At the PBEsol on HSE06 geometries level, Mg on C's site next to Sn on C's site in C [Fd-3m] (charge +2, spin 1, about C3v symmetry, nucleus: C with 3 C at 1.49 to 1.62 Å, 1 Mg at 1.87 Å and 1 Sn at 2.29 Å, 3.1 Å from the atom with the most spin, mean of 3 alike) (remark: probably depends on the cell's size) shows an A_iso(¹³C) of 14.6 MHz, an axial component b of the carbon-13 hyperfine tensor (A∥ = a + 2b) of 8.41 MHz and an atomic spin population (Voronoi partitioning) of 0.139 electrons.
According to DD-PBE0 on HSE06 geometries, platinum on the silicon site (Pt_Si) in 3C-silicon carbide [F-43m] (3C polytype, charge -1, spin 3/2, about Td symmetry, nucleus: C with 4 Si at 1.89 Å, 5.66 Å from the atom with the most spin, mean of 12 alike) has an A_iso(¹³C) of 0.58 MHz, an axial component b of the carbon-13 hyperfine tensor (A∥ = a + 2b) of 0.12 MHz and an atomic spin population (Voronoi partitioning) of 0.001 electrons.